{"compound": "clean β-Si3N4(10-10) surface", "system": "surface N atom (bonded to 4 Si; 1.9 Å below the adsorbate-free surface's top heavy atom; one of 3 alike) beside intact adsorbed EtOH, coverage 0.76 per nm²", "method": "r2SCAN+rVV10", "remark": "a bond of the surface opens", "min. N-Si bond distance [Å]": 1.84, "max. N-Si bond distance [Å]": 2.09}
{"compound": "p(2×2) asymmetric-dimer phase of clean Si0.5Ge0.5(100)", "system": "N atom (bonded to 3 Si, and to Si of the surface) of intact adsorbed trisilylamine, coverage 0.82 per nm²", "method": "r2SCAN+rVV10", "remark": "one random arrangement of the alloy; at best metastable, as a reacted form is lower", "min. N-Si bond distance [Å]": 1.82, "max. N-Si bond distance [Å]": 1.84, "N–Si(surf) bond length [Å]": 1.97, "Δz above the uppermost heavy atom of the adsorbate-free surface [Å]": 1.3}